Computed values

We ran r2SCAN on thenardite (sodium sulphate) (+3% (001) biaxial strain) and found that its CBM effective mass is 0.53 mₑ. When Ta4C3N [Fmm2] (+2.25% shear strain between [100] and [010]) is calculated with PBE, the total DOS at the Fermi energy is 0.614 states/eV per atom and the shear stress component is 2.636 GPa. When AlB3P4 [P-6m2] is calculated with PBE+D3(BJ), the enthalpy of formation is 0.45 eV atom⁻¹. We ran PW91 on Al₄As₃P [Cm] and found that its bulk modulus K is 72 GPa. When perovskite O₃SrV (collinear AFM, moments changing sign from one (111) plane to the next) is calculated with PBE, the near-Fermi-level density of states (DOS, window half-width ≈ 0.4 eV) is 0.344 states/eV per atom and the energy difference E − EFM (reference initialized as FM) is -8.38 meV per V atom. We ran PBEsol on PdPtSi₂ [Pmn2₁] (+1.6% (100) biaxial strain) and found that its average volume per atom is 14.9 Å3/atom. When cubic Laves phase LuAl2 [Fd-3m] (on the lattice of ScAl2) is calculated with PBE (remark: without LO-TO splitting), the highest Γ-point phonon frequency is 458 cm⁻¹. When GeN₄Si₂ [R3m] is calculated with GFN1-xTB (tight binding), the average volume per atom is 9.4 Å3/atom. We ran PBE on AuCl₃Li₂ [P3̄m1] (remark: doubtful: it includes the strain energy of another functional's geometry) and found that its enthalpy of formation is -1.11 eV atom⁻¹. We ran PET-OMat-S (machine-learned potential) on palladosilicide (palladium silicide) (5 GPa) and found that its frequency of the lowest Γ-point optical mode (negative values denote imaginary frequencies) is 27.93 cm⁻¹. We ran LDA on monoclinic Li₂MnO₃ (-1.5% (001) biaxial strain) (remark: doubtful) and found that its hole eff. mass (directional harmonic avg.) is 4.225 mₑ. When CuIr [P4/mmm] is calculated with MACE-MPA-0 (machine-learned potential), the Hill-averaged shear modulus GH is 65.58 GPa, the polycrystalline Young's modulus (Hill) is 178.8 GPa, the elastic modulus C11 is 356.0 GPa, the elastic modulus C12 is 175.5 GPa, the elastic modulus C13 is 186.0 GPa and the elastic modulus C33 is 219.1 GPa.